Calculated properties

When cubic AuInSn [F4̄3m] is calculated with HSE06, the mean density of states in a window of roughly ±0.2 eV centred on EF is 0.295 states/eV per atom and the average vF is 12.39 10⁵ m/s.